Simulation summary

Crystal & Space group & Theory & Remark & Formation energy per atom [eV per atom] \\
\hline
AgAlS₂ & No. 84 & HSE06 & - & -0.85 \\
La₂H₂Te₂SeS & No. 6 & r²SCAN & - & -1.26 \\
Ca₂CdSO₆ & No. 148 & r2SCAN+D3(BJ)-ATM & - & -2.03 \\
BaSrIr₂Ge₆ & No. 38 & HSE06 & - & -0.57 \\
Ba₃SrAu₂O₄I₂ & No. 8 & r²SCAN & - & -2.13 \\
Ba₃SrZn₂P₂Sb₂ & No. 6 & LDA & doubtful: it includes the strain energy of another functional's geometry & -0.89 \\
Ba₄Mg₂BiAsSb₂ & No. 6 & GGA-PBEsol & - & -0.90 \\
ZnGa₄P₄S & No. 160 & vdW-DF2 & - & -0.52 \\
Be3CdSe2Te2 & C2 & GGA-PBEsol & - & -0.49 \\
Pt₅InP & No. 123 & GGA-PBEsol & - & -0.47 \\
K₂AuLiS₂ & No. 12 & WC & doubtful: it includes the strain energy of another functional's geometry & -0.91 \\
RuSn & No. 198 & r²SCAN & - & -0.04 \\
Pt₃HgO₆ & No. 65 & GGA-PBEsol & - & -0.58 \\
Pt₃AuInSn & No. 156 & WC & doubtful: it includes the strain energy of another functional's geometry & -0.26 \\
In₄GaN₂Sb₃ & No. 160 & r²SCAN & - & 0.14 \\
CsAuSe₂O₈ & No. 2 & MACE-MPA-0+D3(BJ) (machine-learned potential) & - & -0.91 \\